DFT results

W (110), bare, aniline adsorbed, in-plane cell area 1.13 nm², pressure of the gas 10 Pa by transition-state theory on rev-vdW-DF2//r2SCAN+rVV10 (remark: this method missed its lab check on desorption) -> log10 of the equilibrium site occupancy (fraction of sites) by the intact molecule at 250 °C, neglecting reactions 0.0